Calculated properties

With DFT-PBEsol, we obtain for marcasite FeS<sub>2</sub> (-2% biaxial strain in the (001) plane) a conduction-band effective mass of 1.47 m_e.
With GFN1-xTB (tight binding), we obtain for WS<sub>2</sub> (P6<sub>3</sub>/mmc, No. 194) (+3.6% biaxial strain in the (0001) plane, other dimensions held) a conduction-band effective mass of 0.53 m_e.